Computed values

| formula | system | functional | remark | result |
|---|---|---|---|---|
| gaseous W(CO)4(PF3)⁺ | doublet, cation of: tetracarbonyl(trifluorophosphine)tungsten | ωB97X-D3(BJ) | - | Hirshfeld partial charge on tungsten 0.26 e; min. signed Hirshfeld charge on one CO ligand 0.10 e; highest net charge on an individual carbonyl ligand from Hirshfeld population analysis 0.14 e; PF3 ligand charge (Hirshfeld) 0.23 e; Hirshfeld ρ_s(W) 0.68; minimum stockholder (Hirshfeld) spin population summed over C and O of one carbonyl ligand 0.04 |
| gaseous WI5 | name: tungsten pentaiodide | ωB97X-D3(BJ) | - | Hirshfeld partial charge on tungsten 0.22 e; minimum Hirshfeld atomic charge q(I) -0.08 e; max. Hirshfeld charge on one I atom 0.09 e; Hirshfeld ρ_s(W) 0.83; min. Hirshfeld spin on one I atom -0.01; maximum Hirshfeld spin population on a single I atom 0.05 |
| gaseous WCp(NO)⁺ | doublet, cation of: (cyclopentadienyl)(nitrosyl)tungsten | ωB97X-D3(BJ) | - | Hirshfeld partial charge on tungsten 0.66 e; Hirshfeld charge on the Cp ligand 0.40 e; Hirshfeld charge on the nitrosyl ligand -0.07 e; Hirshfeld ρ_s(W) 1.51; Hirshfeld spin population on the Cp ligand 0.18; Hirshfeld spin population on the nitrosyl ligand -0.69 |
| gaseous WBr5⁻ | triplet, anion of: tungsten pentabromide | ωB97X-D3(BJ) | - | Hirshfeld partial charge on tungsten 0.26 e; minimum Hirshfeld atomic charge q(Br) -0.35 e; max. Hirshfeld charge on one Br atom -0.19 e; Hirshfeld ρ_s(W) 1.59; min. Hirshfeld spin on one Br atom 0.05; maximum Hirshfeld spin population on a single Br atom 0.12 |
| gaseous WO2F2 | name: difluorodioxotungsten | ωB97X-D3(BJ) | - | Hirshfeld partial charge on tungsten 1.00 e; charge on each oxygen atom by Hirshfeld partitioning -0.32 e; charge on each fluorine atom by Hirshfeld partitioning -0.18 e |
| gaseous W(C2H4)(CO)5⁺ | doublet, cation of: pentacarbonyl(ethylene)tungsten | ωB97X-D3(BJ) | - | Hirshfeld partial charge on tungsten 0.19 e; q_Hirshfeld(C2H4) 0.17 e; min. signed Hirshfeld charge on one CO ligand 0.08 e; highest net charge on an individual carbonyl ligand from Hirshfeld population analysis 0.16 e; Hirshfeld ρ_s(W) 0.64; Hirshfeld spin population on the ethylene ligand 0.04 |
| gaseous WF3(NH2)⁻ | doublet, anion of: amidotrifluorotungsten | ωB97X-D3(BJ) | - | Hirshfeld partial charge on tungsten 0.16 e; minimum Hirshfeld atomic charge q(F) -0.32 e; max. Hirshfeld charge on one F atom -0.31 e; Hirshfeld fragment charge of the amide (NH2) ligand -0.20 e; Hirshfeld ρ_s(W) 0.83; min. Hirshfeld spin on one F atom 0.02 |
| gaseous WF2Cl3⁻ | triplet, anion of: trichlorodifluorotungsten | ωB97X-D3(BJ) | - | Hirshfeld partial charge on tungsten 0.46 e; charge on each fluorine atom by Hirshfeld partitioning -0.24 e; minimum Hirshfeld atomic charge q(Cl) -0.38 e; max. Hirshfeld charge on one Cl atom -0.23 e; Hirshfeld ρ_s(W) 1.59; integrated spin density on each F atom (Hirshfeld partitioning) 0.06 |
| gaseous W(CO)5(N2)⁺ | doublet, cation of: pentacarbonyl(dinitrogen)tungsten | ωB97X-D3(BJ) | - | Hirshfeld partial charge on tungsten 0.19 e; min. signed Hirshfeld charge on one CO ligand 0.12 e; highest net charge on an individual carbonyl ligand from Hirshfeld population analysis 0.13 e; Hirshfeld charge on the dinitrogen ligand 0.18 e; Hirshfeld ρ_s(W) 0.65; minimum stockholder (Hirshfeld) spin population summed over C and O of one carbonyl ligand 0.04 |
| gaseous W(CO)4(NH3)⁺ | doublet, cation of: amminetetracarbonyltungsten | ωB97X-D3(BJ) | - | Hirshfeld partial charge on tungsten 0.33 e; min. signed Hirshfeld charge on one CO ligand 0.06 e; highest net charge on an individual carbonyl ligand from Hirshfeld population analysis 0.09 e; ammine ligand charge (Hirshfeld) 0.38 e; Hirshfeld ρ_s(W) 0.64; minimum stockholder (Hirshfeld) spin population summed over C and O of one carbonyl ligand 0.00 |
| gaseous WFCl4⁺ | singlet, cation of: tetrachlorofluorotungsten | ωB97X-D3(BJ) | - | Hirshfeld partial charge on tungsten 0.75 e; Hirshfeld partial charge on fluorine -0.12 e; minimum Hirshfeld atomic charge q(Cl) 0.05 e; max. Hirshfeld charge on one Cl atom 0.11 e |
| gaseous WI2 | name: tungsten diiodide | ωB97X-D3(BJ) | - | Hirshfeld partial charge on tungsten 0.25 e; charge on each iodine atom by Hirshfeld partitioning -0.13 e; Hirshfeld ρ_s(W) 3.73; integrated spin density on each I atom (Hirshfeld partitioning) 0.13 |
| gaseous WF2Cl3⁺ | singlet, cation of: trichlorodifluorotungsten | ωB97X-D3(BJ) | - | Hirshfeld partial charge on tungsten 0.85 e; charge on each fluorine atom by Hirshfeld partitioning -0.11 e; charge on each chlorine atom by Hirshfeld partitioning 0.13 e |
| gaseous WCl5(OH2)⁺ | singlet, cation of: aquapentachlorotungsten | ωB97X-D3(BJ) | a structure keeps a stray imaginary mode | Hirshfeld partial charge on tungsten 0.62 e; minimum Hirshfeld atomic charge q(Cl) -0.01 e; max. Hirshfeld charge on one Cl atom 0.11 e; Hirshfeld charge on the aqua ligand 0.29 e |
| gaseous W(tBu)F5⁺ | doublet, in loosely held pieces, cation of: (tert-butyl)pentafluorotungsten | ωB97X-D3(BJ) | - | Hirshfeld partial charge on tungsten 0.98 e; minimum Hirshfeld atomic charge q(F) -0.21 e; max. Hirshfeld charge on one F atom -0.13 e; Hirshfeld ρ_s(W) 0.78; min. Hirshfeld spin on one F atom 0.01; maximum Hirshfeld spin population on a single F atom 0.06 |
| gaseous WO2Et2⁻ | doublet, anion of: diethyldioxotungsten | ωB97X-D3(BJ) | - | Hirshfeld partial charge on tungsten 0.52 e; charge on each oxygen atom by Hirshfeld partitioning -0.49 e; Hirshfeld charge per ethyl ligand -0.27 e; Hirshfeld ρ_s(W) 0.81; integrated spin density on each O atom (Hirshfeld partitioning) 0.01; Hirshfeld spin population on each ethyl ligand 0.08 |
| gaseous WCl2⁻ | quartet, anion of: tungsten dichloride | ωB97X-D3(BJ) | a ground state's spin is unsure | Hirshfeld partial charge on tungsten -0.28 e; charge on each chlorine atom by Hirshfeld partitioning -0.36 e; Hirshfeld ρ_s(W) 2.83; integrated spin density on each Cl atom (Hirshfeld partitioning) 0.09 |